Computed values

Calculations on F12GeS2 (Pnnm, orthorhombic) with r²SCAN+rVV10 yield a crystallographic density Dx of 2.91 g cm⁻³, an energy relative to the most stable decomposition products of -26 meV/atom and an E_coh of 3.45 eV atom⁻¹.
Calculations on Ba3Lu2O5Te (P4/mmm, tetragonal) with DFT (r2SCAN) yield a crystallographic density Dx of 7.18 g cm⁻³, an energy relative to the most stable decomposition products of -5 meV/atom and an E_coh of 6.03 eV atom⁻¹.
With r²SCAN+rVV10, we obtain for Br12Pb7Se (R-3, rhombohedral) a crystallographic density Dx of 5.65 g cm⁻³, an energy relative to the most stable decomposition products of 58 meV/atom and an E_coh of 3.07 eV atom⁻¹.
With r²SCAN+rVV10, we obtain for SiSeS (P21/c) a crystallographic density Dx of 3.12 g cm⁻³, an energy relative to the most stable decomposition products of 2 meV/atom and an E_coh of 4.16 eV atom⁻¹. When SiSeS (phase not stated) is measured, the density is 2.63 g/cm³ (orthorhombic, shock-synthesised).
With rev-vdW-DF2, we obtain for BrSZr (Pmmn, orthorhombic) a crystallographic density Dx of 4.67 g cm⁻³, an energy relative to the most stable decomposition products of -2 meV/atom and an electronic density of states at the Fermi level N(EF) of 0.39 per eV per atom.
Calculations on D022 Al3Hf with DFT (r2SCAN) yield a crystallographic density Dx of 6.33 g cm⁻³, an energy relative to the most stable decomposition products of 14 meV/atom, an E_coh of 4.71 eV atom⁻¹ and an electronic density of states at the Fermi level N(EF) of 0.29 per eV per atom.
Calculations on Sc3SeTe3 (I4132, cubic) with DFT (r2SCAN) yield a crystallographic density Dx of 5.28 g cm⁻³, an energy relative to the most stable decomposition products of 43 meV/atom, an E_coh of 4.60 eV atom⁻¹ and an electronic density of states at the Fermi level N(EF) of 0.49 per eV per atom.
With r²SCAN+rVV10, we obtain for Bi3Se2S2 (C2/m) a crystallographic density Dx of 6.86 g cm⁻³, an energy relative to the most stable decomposition products of 133 meV/atom, an E_coh of 3.01 eV atom⁻¹ and an electronic density of states at the Fermi level N(EF) of 0.38 per eV per atom.
With r²SCAN+rVV10, we obtain for Sb2Se5Sn2 (P-3m1, trigonal) a crystallographic density Dx of 5.98 g cm⁻³, an energy relative to the most stable decomposition products of 30 meV/atom and an E_coh of 3.24 eV atom⁻¹.
Calculations on Co4Ni3 (P63/m, hexagonal) with r²SCAN+rVV10 yield a crystallographic density Dx of 9.32 g cm⁻³, an energy relative to the most stable decomposition products of 29 meV/atom, an E_coh of 4.95 eV atom⁻¹ and an electronic density of states at the Fermi level N(EF) of 0.73 per eV per atom.
Calculations on Mg3O6W (R-3, rhombohedral) with r²SCAN+U yield a crystallographic density Dx of 5.37 g cm⁻³ and an energy relative to the most stable decomposition products of 34 meV/atom.
Calculations on GeTe2 (R-3m, rhombohedral) with optB86b-vdW yield a crystallographic density Dx of 6.61 g cm⁻³, an energy relative to the most stable decomposition products of 109 meV/atom and an electronic density of states at the Fermi level N(EF) of 0.75 per eV per atom.